{"compound": "IrCl3 adsorbed on Si-terminated IrSi(011) (axes b < a < c) precovered with 7.6 CH3 per nm²", "system": "1.57 nm² surface supercell", "method": "rev-vdW-DF2", "remark": "the layer rearranges into a higher form than its reference, and a lower one may exist; it may split as it lands", "minimum adsorbate–surface Ir–Si distance [Å]": 2.21, "shortest bond from adsorbate Ir to surface Ir [Å]": 2.67, "minimum adsorbate–surface Cl–Si distance [Å]": 2.27, "longest iridium-chlorine bond length in the adsorbate [Å]": 2.60}
{"compound": "Rh(EtCp)(cod) adsorbed on Rh(211) precovered with 1.1 (EtCp) per nm²", "system": "1.78 nm² cell, cod: 1,5-cyclooctadiene", "method": "r2SCAN+rVV10//rev-vdW-DF2", "remark": "the same calculation in rev-vdW-DF2 missed its lab check on clean surfaces; an adsorbate's ring lies on the surface, and has nearly left its metal; an adsorbed state may be short-lived; the slab's lower magnetic state isn't used", "ΔE_ads relative to the clean surface (positive = weaker adsorption) [eV]": 0.77}
{"compound": "adsorbate-free buckled-dimer Ge(100)-p(2×2) surface", "system": "one impact of a neutral 15 eV Ar atom, normal incidence, aimed at a point 0.1 Å from the middle of the widest gap between the top atoms, trajectory passing 1.88 Å from a Ge atom 1.6 Å below the top and 0.26 Å from a Ge atom 3.0 Å below the top, slab at 0 K, depth measured down from the host's highest atom, negative above it", "method": "r2SCAN molecular dynamics", "remark": "one trajectory, not a mean", "projectile depth d(t = 1.3 fs) [Å]": -2.24, "projectile depth d(t = 8.9 fs) [Å]": -1.59, "projectile depth d(t = 16.6 fs) [Å]": -0.94, "projectile depth d(t = 24.3 fs) [Å]": -0.29, "projectile depth d(t = 32.4 fs) [Å]": 0.35, "projectile depth d(t = 41.9 fs) [Å]": 0.98}
{"compound": "ceria (CeO₂)", "space_group": "Fm3̄m", "system": "nickel at an interstitial site", "method": "DFT-r2SCAN", "remark": "this charge state isn't settled", "distance between Ni and its nearest neighbor O in the +6 charge state [Å]": 1.86, "distance between Ni and its nearest neighbor O in the +3 charge state [Å]": 1.93, "distance between Ni and its nearest neighbor O in the +2 charge state [Å]": 2.15, "distance between Ni and its nearest neighbor O in the +1 charge state [Å]": 2.00, "distance between Ni and its nearest neighbor O in the 0 charge state [Å]": 2.01}
{"compound": "ZrO₂ in space group Pca2₁ (No. 29)", "system": "epitaxially strained to the (101) plane of the polar phase at -2% biaxial strain, in its own lowest-energy orientation", "method": "DFT (LDA)", "remark": "not checked against measurements", "smallest of the three pseudocubic lattice parameters [Å]": 4.916, "intermediate axis length of the pseudocubic unit cell [Å]": 5.022, "longest pseudocubic lattice parameter [Å]": 5.215}
{"compound": "(101)-oriented alpha-cristobalite SiO₂ with 4.9 Q3 Si-OH surface sites per nm²", "system": "band of the scissor of CH2 bonded to C and Mo (one mode per cell) at the reacting site after the step O-MoCl4* + AlEt3 → O-MoEtCl3* + AlEt2Cl (earlier: MoCl5 binds at O-H and loses Cl as HCl), 1.6 nm² supercell", "method": "r2SCAN+rVV10", "remark": "such values missed their lab check in r2SCAN+rVV10; the product may have lower forms", "vibrational frequency in the harmonic approximation [cm-1]": 1430}
{"compound": "NNb₂", "space_group": "P3̄1m", "system": "sodium at an interstitial site", "method": "DFT-r2SCAN", "remark": "not checked against measurements", "heat of solution of Na from bulk sodium [eV]": 7.65}
{"compound": "SiC", "space_group": "P63mc", "system": "Nb on Si's site at the Si core of the Frank partial of vacancy type, 4H polytype, Burgers vector 1/4[0001], line along ⟨11-20⟩, fault plane (0001), lowest core structure found, one defect per 12.3 Å of line", "method": "DFT-r2SCAN", "remark": "not checked against measurements", "+1/0 charge-state transition energy at the dislocation core, referenced to the bulk valence band edge [eV]": 1.29, "Fermi level above the bulk VBM at which the defect in the bulk changes between charge states +1 and 0 [eV]": 1.78, "Fermi level above the bulk VBM at which the defect in the bulk changes between charge states 0 and -1 [eV]": 2.43}